Simulation summary

compound & symmetry & case & functional & remark & result \\
\hline
Ni$_2$GaBi & Pmn2$_1$, #31 & (100) surface, 4.0 Å thick film & vdW-DF-C09 & doubtful & D(E) averaged from about 0.2 eV below to about 0.2 eV above E$_F$ 0.725 states/eV per atom \\
Ta$_3$Mo$_3$N$_4$ & P4mm, #99 & - & r²SCAN+rVV10 & - & D(E) averaged from about 0.2 eV below to about 0.2 eV above E$_F$ 0.308 states/eV per atom \\
Pt2Mo-type MoNi2 & Immm & - & DFT-PBEsol & - & D(E) averaged from about 0.2 eV below to about 0.2 eV above E$_F$ 0.706 states/eV per atom; mean Fermi speed 3.875 10⁵ m/s \\
RuNi & P4/mmm, #123 & - & DFT-PBEsol & - & D(E) averaged from about 0.2 eV below to about 0.2 eV above E$_F$ 1.412 states/eV per atom \\